Within HSE06+D3, CdSbAs in I2_12_12_1 is found to have a V/N of 26.2 Å3/atom.
MgVSiO4 in Imma was studied in r²SCAN, where its maximum local magnetic moment equals 2.07 μB, its net magnetization equals 0.00 T and its energy of the lowest non-ferromagnetic order relative to the ferromagnetic state equals -306 meV per magnetic atom.
Within r²SCAN, WRe4OsC3 in P-6m2 is found to have a ΔE_f of -0.08 eV/atom.
MgMnTa2Se6 in P1 was studied in r²SCAN+rVV10, where its ΔE_f equals -0.98 eV/atom.
Within r²SCAN, NaAl(SeO4)2 in C2/m is found to have a density ρ of 3.68 g/cm^3, an E_hull (compound itself excluded from the hull) of -16 meV/atom and a cohesive energy per atom of 4.16 eV/atom.
Within r²SCAN+rVV10, CoAu2Mo2Te5 in R-3m is found to have a computed energy band gap of 0.00 eV.
AuAlWO6 in P222 was studied in r²SCAN, where its V/N equals 11.2 Å3/atom.
Within r²SCAN, Mn4Ni2Pt2B in P4/mmm is found to have a K_0 of 162 GPa.
Nb2Cr4C3 in P4mm was studied in r²SCAN, where its V/N equals 11.8 Å3/atom.
Rb2AuBi in Cmcm was studied in HSE06, where its computed energy band gap equals 1.33 eV.
BN in Amm2 was studied in r²SCAN, where its density ρ equals 1.55 g/cm^3, its E_hull (compound itself excluded from the hull) equals 99 meV/atom and its cohesive energy per atom equals 6.77 eV/atom. In experiments on BN (phase not stated), the density is 2.3 g/cm³ (ceramic, 298 K) and the cohesive energy is 314.6 kcal/mol.
a Li3Mn4N4(213) slab in I-42m was studied in r²SCAN, where its surface energy γ equals 0.67 J/m^2.
LaSc3Si3 in R3c was studied in r²SCAN, where its density ρ equals 3.87 g/cm^3, its E_hull (compound itself excluded from the hull) equals 144 meV/atom, its cohesive energy per atom equals 4.98 eV/atom and its D(E_F) equals 0.07 per eV per atom.
MnCrBO4 in Pnma was studied in r²SCAN+U, where its density ρ equals 4.44 g/cm^3 and its E_hull (compound itself excluded from the hull) equals 11 meV/atom.
MgMn3CoNi3 in P4/nmm was studied in r²SCAN, where its magnetic moment per atom equals 1.75 μ_B/atom.
Within r²SCAN+rVV10, CuHfTaTe5 in P-1 is found to have a V/N of 30.0 Å3/atom.